{"compound": "tetragonal Sr2As(100) surface", "space_group": "I4/mmm", "system": "d_slab = 4.8 Å", "method": "HSE06 hybrid DFT", "remark": "doubtful: it includes the strain energy of another functional's geometry", "surface energy σ [J m⁻²]": 0.3}
{"compound": "orthorhombic V11Pt(001) surface", "space_group": "Immm", "system": "d_slab = 18.7 Å", "method": "MEAM (force field)", "surface energy σ [J m⁻²]": 2.6}
{"compound": "RbHS", "space_group": "Cmcm", "system": "neutral H interstitial, 24-atom cell", "method": "r2SCAN meta-GGA", "total magnetic moment per cell [Bohr magnetons]": 1, "largest local spin magnetic moment μ_spin [Bohr magnetons]": 0.478}
{"compound": "Zr7NbNi", "space_group": "Fmm2", "method": "r2SCAN meta-GGA", "mean atomic volume [Å3/atom]": 21}
{"compound": "cubic PtAg3(311) surface", "space_group": "Pm-3m", "system": "d_slab = 6.0 Å", "method": "r2SCAN meta-GGA", "work function [eV]": 4.4}
{"compound": "orthorhombic Co2NiAgAl4(100) surface", "space_group": "Cmmm", "system": "d_slab = 15.1 Å", "method": "BEEF-vdW", "remark": "doubtful: it includes the strain energy of another functional's geometry", "surface energy σ [J m⁻²]": 1.8}
{"compound": "BaO8Cl2", "space_group": "Fddd", "system": "neutral H interstitial, 44-atom cell", "method": "DFT (PBEsol)", "total magnetic moment per cell [Bohr magnetons]": 1, "largest local spin magnetic moment μ_spin [Bohr magnetons]": 0.219}
{"compound": "rhombohedral Ti5Al2C3", "space_group": "R-3m", "system": "Cr at the Al position (Cr(Al)), substituted fraction x = 1/8", "method": "PET-OMat-S (machine-learned potential)", "energy of substitution [eV]": 2.0}
{"compound": "YPtAu2", "space_group": "I4/mmm", "method": "r2SCAN meta-GGA", "E_f [eV atom⁻¹]": -0.8}
{"compound": "Po", "space_group": "R-3m", "method": "SG4", "electronic DOS in a window of about ±0.2 eV centered on the Fermi energy [states/eV per atom]": 0.558, "average electron speed at the Fermi level [10⁵ m/s]": 15.96}
{"compound": "Na2CdSTe", "space_group": "P3m1", "system": "(11-20) surface, 11.4 Å film", "method": "r2SCAN meta-GGA", "ionisation energy [eV]": 4.9}
{"compound": "trigonal HfMoCN", "space_group": "P31m", "system": "W at the Mo position (W(Mo)) (3-fold site), substituted fraction x = 1/9", "method": "r2SCAN meta-GGA", "energy of substitution [eV]": 0.1}
{"compound": "tetragonal Sc5GaTe4", "space_group": "I4/m", "method": "r2SCAN+SOC", "electronic DOS in a window of about ±0.2 eV centered on the Fermi energy [states/eV per atom]": 0.492}
{"compound": "Ti2MoAl", "space_group": "P4/mmm", "system": "(110) surface, 13.7 Å film", "method": "r2SCAN meta-GGA", "calculated energy gap [eV]": 0.0}
{"compound": "monoclinic Sn5S6(110) surface", "space_group": "C2/m", "system": "d_slab = 11.8 Å", "method": "PBEsol+D3(BJ)", "remark": "doubtful: the cells may differ in a second way, such as a distortion that only some of them made, so their differences needn't come from the stated change", "CBM depth below vacuum [eV]": 4.3}
{"compound": "tetragonal In2GaAlAs4", "space_group": "I-42m", "system": "Si at the Ga position (Si(Ga)), substituted fraction x = 1/5", "method": "DFT-LDA", "remark": "doubtful: it includes the strain energy of another functional's geometry", "energy of substitution [eV]": 1.1}
{"compound": "tetragonal BaFeSi3(100) surface", "space_group": "I4mm", "system": "d_slab = 10.6 Å", "method": "HSE06 hybrid DFT", "calculated energy gap [eV]": 0.0}
{"compound": "rhombohedral Ni2CuAl4", "space_group": "R3m", "method": "DFT-LDA", "electronic DOS in a window of about ±0.2 eV centered on the Fermi energy [states/eV per atom]": 0.446}
{"compound": "tetragonal CrRuIr6", "space_group": "P4/mmm", "method": "r2SCAN meta-GGA", "electronic DOS in a window of about ±0.4 eV centered on the Fermi energy [states/eV per atom]": 0.867, "spin polarisation in the vicinity of the Fermi level [%]": 8.01, "largest local spin magnetic moment μ_spin [Bohr magnetons]": 2.546}
{"compound": "tetragonal MgHfPt2Bi2(110) surface", "space_group": "I-42d", "system": "d_slab = 6.8 Å", "method": "DFT (PBEsol)", "calculated energy gap [eV]": 0.0}
{"compound": "Hf2Te3Se5", "space_group": "Pm", "method": "r2SCAN+SOC", "mean atomic volume [Å3/atom]": 28}
{"compound": "tetragonal CsCuC2", "space_group": "P4_2/mmc", "method": "DFT-LDA", "calculated largest eigenvalue gap in the neighborhood of the Fermi level [eV]": 1.660, "calculated E_gap (HOMO-LUMO) [eV]": 1.660}
{"compound": "rhombohedral Ti2TaNbC3(11-20) surface", "space_group": "R3m", "system": "d_slab = 7.7 Å", "method": "SG4", "electronic DOS in a window of about ±0.2 eV centered on the Fermi energy [states/eV per atom]": 0.559}
{"compound": "trigonal InGa2AlSe4", "space_group": "P3m1", "system": "neutral Al antisite on the Se site (Al(Se)) (site 3 of 8), 48-atom simulation cell", "method": "HSE06+D3(BJ)", "calculated E_gap (HOMO-LUMO) [eV]": 0.000}